Simulation summary

We ran HSE06+SOC on valence-band holes in alpha-SrCN2 and found that its S (900 K, doping 1e+18 cm⁻³) is 803 μV K⁻¹, its S (900 K, doping 1e+19 cm⁻³) is 605 μV K⁻¹, its S (900 K, doping 1e+20 cm⁻³) is 408 μV K⁻¹ and its S (900 K, doping 1e+21 cm⁻³) is 225 μV K⁻¹.
We ran r²SCAN+SOC on valence-band holes in zinc-blende ZnPo (remark: The undoped crystal's own electrons and holes change the coefficient by 10 μV/K or more up to 10¹⁹ per cm³ at 300 K, up to 10¹⁹ at 600 K and up to 10²⁰ at 900 K, and the second set's often at heavier doping and lower temperature too. Those values, of which some even have their sign reversed, hang on the gap, and on giving electrons and holes the same relaxation time. r2SCAN can close a real gap. HSE06 gives these bands no gap) and found that its S (900 K, doping 1e+18 cm⁻³) is -49 μV K⁻¹, its S (900 K, doping 1e+19 cm⁻³) is 15 μV K⁻¹ and its S (900 K, doping 1e+20 cm⁻³) is 161 μV K⁻¹.
When free carriers (electrons) in trigonal AlGeP (P3m1) is calculated with HSE06+SOC, the S (900 K, doping 1e+18 cm⁻³) is -659 μV K⁻¹, the S (900 K, doping 1e+19 cm⁻³) is -465 μV K⁻¹, the S (900 K, doping 1e+20 cm⁻³) is -272 μV K⁻¹ and the S (900 K, doping 1e+21 cm⁻³) is -115 μV K⁻¹.
We ran r²SCAN+SOC on holes in α-Bi2O3 (P21/c) and found that its S (900 K, doping 1e+18 cm⁻³) is 762 μV K⁻¹, its S (900 K, doping 1e+19 cm⁻³) is 564 μV K⁻¹, its S (900 K, doping 1e+20 cm⁻³) is 367 μV K⁻¹ and its S (900 K, doping 1e+21 cm⁻³) is 185 μV K⁻¹.
When free carriers (electrons) in hexagonal W3Te2Se4 (P-6m2) is calculated with r²SCAN+SOC (remark: The undoped crystal's own electrons and holes change the coefficient by 10 μV/K or more up to 10¹⁸ per cm³ at 600 K and up to 10¹⁹ at 900 K, and the second set's often at heavier doping and lower temperature too. Those values hang on the gap, and on giving electrons and holes the same relaxation time. r2SCAN usually makes a gap too narrow. HSE06 gives these bands a gap of 0.77 eV), the S (900 K, doping 1e+18 cm⁻³) is -252 μV K⁻¹, the S (900 K, doping 1e+19 cm⁻³) is -387 μV K⁻¹, the S (900 K, doping 1e+20 cm⁻³) is -274 μV K⁻¹ and the S (900 K, doping 1e+21 cm⁻³) is -113 μV K⁻¹.
When free carriers (electrons) in monoclinic lanthanum bismuth sulfide LaBiS3 (P2_1/m) is calculated with HSE06+SOC, the S (900 K, doping 1e+18 cm⁻³) is -590 μV K⁻¹, the S (900 K, doping 1e+19 cm⁻³) is -394 μV K⁻¹, the S (900 K, doping 1e+20 cm⁻³) is -208 μV K⁻¹ and the S (900 K, doping 1e+21 cm⁻³) is -61 μV K⁻¹.
We ran HSE06+SOC on valence-band holes in orthorhombic BaSeO4 (Pnma) (remark: The holes are so heavy that they may hop rather than move in bands, which the calculation assumes) and found that its S (900 K, doping 1e+18 cm⁻³) is 869 μV K⁻¹, its S (900 K, doping 1e+19 cm⁻³) is 671 μV K⁻¹, its S (900 K, doping 1e+20 cm⁻³) is 472 μV K⁻¹ and its S (900 K, doping 1e+21 cm⁻³) is 276 μV K⁻¹.
We ran r²SCAN+SOC on valence-band holes in tetragonal MgCa2SbN (P4/mmm) (remark: The undoped crystal's own electrons and holes change the coefficient by 10 μV/K or more up to 10¹⁹ per cm³ at 300 K, up to 10¹⁹ at 600 K and up to 10²⁰ at 900 K, and the second set's often at heavier doping and lower temperature too. Those values hang on the gap, and on giving electrons and holes the same relaxation time. r2SCAN usually makes a gap too narrow. HSE06 gives these bands a gap of 0.05 eV) and found that its S (900 K, doping 1e+18 cm⁻³) is 24 μV K⁻¹, its S (900 K, doping 1e+19 cm⁻³) is 52 μV K⁻¹ and its S (900 K, doping 1e+20 cm⁻³) is 117 μV K⁻¹.
When free carriers (electrons) in monoclinic niobium sulfide NbS4 (C2/c) is calculated with r²SCAN+SOC (remark: The undoped crystal's own electrons and holes change the coefficient by 10 μV/K or more up to 10¹⁸ per cm³ at 900 K, and the second set's often at heavier doping and lower temperature too. Those values hang on the gap, and on giving electrons and holes the same relaxation time. r2SCAN usually makes a gap too narrow), the S (900 K, doping 1e+18 cm⁻³) is -481 μV K⁻¹, the S (900 K, doping 1e+19 cm⁻³) is -533 μV K⁻¹, the S (900 K, doping 1e+20 cm⁻³) is -340 μV K⁻¹ and the S (900 K, doping 1e+21 cm⁻³) is -156 μV K⁻¹.
We ran HSE06+SOC on free carriers (electrons) in triclinic barium bismuth fluoride BaBi2F12 (P-1) and found that its S (900 K, doping 1e+18 cm⁻³) is -627 μV K⁻¹, its S (900 K, doping 1e+19 cm⁻³) is -429 μV K⁻¹, its S (900 K, doping 1e+20 cm⁻³) is -236 μV K⁻¹ and its S (900 K, doping 1e+21 cm⁻³) is -72 μV K⁻¹.
When valence-band holes in rhombohedral tin oxide Sn2O3 (R-3) is calculated with HSE06+SOC, the S (900 K, doping 1e+18 cm⁻³) is 594 μV K⁻¹, the S (900 K, doping 1e+19 cm⁻³) is 396 μV K⁻¹, the S (900 K, doping 1e+20 cm⁻³) is 211 μV K⁻¹ and the S (900 K, doping 1e+21 cm⁻³) is 97 μV K⁻¹.
When holes in Ca3(PO4)2 (R-3m) is calculated with r²SCAN+SOC, the S (900 K, doping 1e+18 cm⁻³) is 862 μV K⁻¹, the S (900 K, doping 1e+19 cm⁻³) is 663 μV K⁻¹, the S (900 K, doping 1e+20 cm⁻³) is 465 μV K⁻¹ and the S (900 K, doping 1e+21 cm⁻³) is 268 μV K⁻¹.
When valence-band holes in trigonal MgGeSe2 (P-3m1) is calculated with HSE06+SOC, the S (900 K, doping 1e+18 cm⁻³) is 690 μV K⁻¹, the S (900 K, doping 1e+19 cm⁻³) is 493 μV K⁻¹, the S (900 K, doping 1e+20 cm⁻³) is 295 μV K⁻¹ and the S (900 K, doping 1e+21 cm⁻³) is 111 μV K⁻¹.
When holes in AlNb3(PO4)6 (R3) is calculated with HSE06+SOC (remark: The holes are so heavy that they may hop rather than move in bands, which the calculation assumes), the S (900 K, doping 1e+18 cm⁻³) is 819 μV K⁻¹, the S (900 K, doping 1e+19 cm⁻³) is 621 μV K⁻¹, the S (900 K, doping 1e+20 cm⁻³) is 422 μV K⁻¹ and the S (900 K, doping 1e+21 cm⁻³) is 222 μV K⁻¹.
When electrons in CeHf7O16 (P-1) is calculated with r²SCAN+SOC (remark: The electrons are so heavy that they may hop rather than move in bands, which the calculation assumes), the S (900 K, doping 1e+18 cm⁻³) is -782 μV K⁻¹, the S (900 K, doping 1e+19 cm⁻³) is -584 μV K⁻¹, the S (900 K, doping 1e+20 cm⁻³) is -385 μV K⁻¹ and the S (900 K, doping 1e+21 cm⁻³) is -181 μV K⁻¹.
We ran r²SCAN+SOC on electrons in BaCa2Bi2 (P-3m1) (remark: The undoped crystal's own electrons and holes change the coefficient by 10 μV/K or more up to 10¹⁸ per cm³ at 900 K, and the second set's often at heavier doping and lower temperature too. Those values hang on the gap, and on giving electrons and holes the same relaxation time. r2SCAN usually makes a gap too narrow. HSE06 gives these bands a gap of 1.18 eV) and found that its S (900 K, doping 1e+18 cm⁻³) is -637 μV K⁻¹, its S (900 K, doping 1e+19 cm⁻³) is -480 μV K⁻¹, its S (900 K, doping 1e+20 cm⁻³) is -285 μV K⁻¹ and its S (900 K, doping 1e+21 cm⁻³) is -104 μV K⁻¹.
When valence-band holes in rhombohedral MgCN2 (R-3m) is calculated with HSE06+SOC, the S (900 K, doping 1e+18 cm⁻³) is 786 μV K⁻¹, the S (900 K, doping 1e+19 cm⁻³) is 588 μV K⁻¹, the S (900 K, doping 1e+20 cm⁻³) is 390 μV K⁻¹ and the S (900 K, doping 1e+21 cm⁻³) is 202 μV K⁻¹.
When free carriers (electrons) in tetragonal cesium platinum hydride Cs2PtH4 (P4_2/mnm) is calculated with HSE06+SOC, the S (900 K, doping 1e+18 cm⁻³) is -806 μV K⁻¹, the S (900 K, doping 1e+19 cm⁻³) is -607 μV K⁻¹, the S (900 K, doping 1e+20 cm⁻³) is -409 μV K⁻¹ and the S (900 K, doping 1e+21 cm⁻³) is -211 μV K⁻¹.
We ran HSE06+SOC on free carriers (electrons) in wurtzite-stannite MgCu2SiS4 and found that its S (900 K, doping 1e+18 cm⁻³) is -600 μV K⁻¹, its S (900 K, doping 1e+19 cm⁻³) is -407 μV K⁻¹, its S (900 K, doping 1e+20 cm⁻³) is -245 μV K⁻¹ and its S (900 K, doping 1e+21 cm⁻³) is -122 μV K⁻¹.
We ran r²SCAN+SOC on valence-band holes in tetragonal barium titanium sulfide Ba3TiS5 (I4/mcm) and found that its S (900 K, doping 1e+18 cm⁻³) is 707 μV K⁻¹, its S (900 K, doping 1e+19 cm⁻³) is 509 μV K⁻¹, its S (900 K, doping 1e+20 cm⁻³) is 316 μV K⁻¹ and its S (900 K, doping 1e+21 cm⁻³) is 144 μV K⁻¹.
When valence-band holes in monoclinic Na3B3O8H4 (Cc) is calculated with HSE06+SOC (remark: The holes are so heavy that they may hop rather than move in bands, which the calculation assumes), the S (900 K, doping 1e+18 cm⁻³) is 847 μV K⁻¹, the S (900 K, doping 1e+19 cm⁻³) is 648 μV K⁻¹, the S (900 K, doping 1e+20 cm⁻³) is 450 μV K⁻¹ and the S (900 K, doping 1e+21 cm⁻³) is 249 μV K⁻¹.
When electrons in BiGaO3 (Pcca) is calculated with HSE06+SOC, the S (900 K, doping 1e+18 cm⁻³) is -515 μV K⁻¹, the S (900 K, doping 1e+19 cm⁻³) is -319 μV K⁻¹ and the S (900 K, doping 1e+20 cm⁻³) is -142 μV K⁻¹.
When electrons in NiPd3S4 (P42/m) is calculated with r²SCAN+SOC (remark: The undoped crystal's own electrons and holes change the coefficient by 10 μV/K or more up to 10¹⁸ per cm³ at 300 K, up to 10¹⁹ at 600 K and up to 10²⁰ at 900 K, and the second set's often at heavier doping and lower temperature too. Those values hang on the gap, and on giving electrons and holes the same relaxation time. r2SCAN usually makes a gap too narrow. HSE06 gives these bands a gap of 1.06 eV), the S (900 K, doping 1e+18 cm⁻³) is -195 μV K⁻¹, the S (900 K, doping 1e+19 cm⁻³) is -197 μV K⁻¹, the S (900 K, doping 1e+20 cm⁻³) is -187 μV K⁻¹ and the S (900 K, doping 1e+21 cm⁻³) is -101 μV K⁻¹.
We ran r²SCAN+SOC on free carriers (electrons) in monoclinic Na2CS3 (C2/c) and found that its S (900 K, doping 1e+18 cm⁻³) is -689 μV K⁻¹, its S (900 K, doping 1e+19 cm⁻³) is -494 μV K⁻¹, its S (900 K, doping 1e+20 cm⁻³) is -297 μV K⁻¹ and its S (900 K, doping 1e+21 cm⁻³) is -117 μV K⁻¹.